DFT results

CsKLi2ZrSe4 in P2, -1% uniaxial strain along [100]; PET-MAD-S 1.6 (machine-learned potential); volume 30.8 Å³/atom
Ti3Ru4Cu in R-3m; PET-MAD-S 1.6 (machine-learned potential); volume 14.0 Å³/atom
Ti4PAsBiSb in P2/m; LAK; density of states within about 0.2 eV of the Fermi level 0.620 states/eV per atom
GaAl2P3 in Imm2; rSCAN; calculated band gap 1.92 eV
Ba2SrPbTe3S in Pm; vdW-DF-cx; formation energy -1.64 eV/atom
ordered Sn0.375Ge0.375Si0.25 in R3m; rSCAN (remark: doubtful: it includes the strain energy of another functional's geometry); formation energy 0.16 eV/atom
scheelite-type strontium molybdate in I4_1/a, +3% biaxial strain in the (100) plane; r2SCAN; lowest optical phonon at the zone centre (negative if imaginary) 92.04 cm⁻¹; mean electronic relative permittivity 3.380; long-wavelength refractive index (mean over directions) 1.838; vs experimental value: unstrained SrMoO4 (I41/a): refractive index = 1.91 (at 589 nm)
MgRuPdIn in F-43m, -2.4% biaxial strain in the (111) plane, other dimensions held; optB88-vdW; density of states within about 0.2 eV of the Fermi level 0.426 states/eV per atom; mean Fermi velocity 5.433 10⁵ m/s; energy relative to the unstrained cell 19.85 meV/atom; mean in-plane stress, positive in tension -8.488 GPa
V2GaC in P63/mmc; SevenNet-0 (machine-learned potential) (remark: without LO-TO splitting); highest zone-center phonon frequency 513 cm-1
Cu2TlAlS4 in I-4; HSE06; formation energy -0.64 eV/atom
MgCdGe2P3As in P1, +4.5% uniaxial strain along [010]; HSE06; calculated smallest direct gap 1.720 eV
Zr4ZnC2Sb in P-6m2, on the lattice of Zr4SnC2Sb; PBEsol; mean distance to the nearest neighbour 2.488 Å; mean distance from the Zn site to its 12 nearest neighbours 3.193 Å
Sr2Ag3In in Cm; PBEsol; lowest optical phonon at the zone centre (negative if imaginary) 62.08 cm⁻¹; electron-phonon coupling constant λ 0.366; electrons' mean free path at 300 K 6.043 nm
Y2HfTi3Ir4 in C222; OFR2; density of states within about 0.2 eV of the Fermi level 0.985 states/eV per atom
MgZr3Pt2CuAl2 in Amm2; PET-OMat-S (machine-learned potential); formation energy -0.74 eV/atom
V2CuS4 in Imm2, at 10 GPa; HSE06; calculated band gap 0.00 eV; vs experimental value: V2CuS4 (spinel, Fd-3m) at ambient pressure: band gap = 0 eV (a metal, no gap)
LaAuGa in Imm2; HSE06; density of states within about 0.4 eV of the Fermi level 0.367 states/eV per atom
Sc2NbB6 in P6/mmm; r2SCAN; density of states within about 0.2 eV of the Fermi level 0.169 states/eV per atom
V6ZnSb in Pm-3; PET-OMat-S (machine-learned potential); volume 14.4 Å³/atom
In2Ge2ScGaS6 in C2; r2SCAN (remark: without LO-TO splitting); highest zone-center phonon frequency 287 cm-1
SrCaSc4O8 in F-43m, +2.25% biaxial strain in the (110) plane; r2SCAN; lowest optical phonon at the zone centre (negative if imaginary) 146.9 cm⁻¹
Ti2FeIr2NiAl2 in P-4m2; PBEsol+SOC; density of states within about 0.2 eV of the Fermi level 0.566 states/eV per atom
CaMg2Hg2 in I4/mmm; LDA; density of states within about 0.2 eV of the Fermi level 0.521 states/eV per atom
AlGa3P2Sb2 in C2, -3% biaxial strain in the (100) plane; PBEsol; calculated smallest direct gap 1.193 eV
Cd3HgS3Te in P3m1; r2SCAN; lowest optical phonon at the zone centre (negative if imaginary) 24.59 cm⁻¹
Hf2RuRh in Fm-3m; LDA; density of states within about 0.2 eV of the Fermi level 0.761 states/eV per atom; mean Fermi velocity 3.986 10⁵ m/s
LaCuZn2Al in Imm2; PBEsol; bulk modulus 84 GPa
ordered W0.25Mo0.75S2 in P-6m2, +3.38% shear strain between [1-100] and [0001]; r2SCAN+D3(BJ); mean distance to the nearest neighbour 2.400 Å; shortest distance from S to its first shell of neighbours 2.398 Å; longest distance from S to its first shell of neighbours 2.406 Å
VRh in Pm-3m; LDA (remark: doubtful: the cell is unstable against strain in DFT); elastic constant C11 123.2 GPa; elastic constant C12 307.2 GPa; elastic constant C44 97.02 GPa
In2C3N6 in C2/m, -3% uniaxial strain along [100]; HSE06 (remark: without LO-TO splitting); highest zone-center phonon frequency 2185 cm-1
ZrWSn2S8 in C2/m; TM; calculated band gap 0.00 eV
Sc4LaBi3O12 in P1; HSE06 (remark: doubtful: it includes the strain energy of another functional's geometry); energy of mixing from ScBiO3 and ScLaO3 in the Cc structure 4.290 meV/atom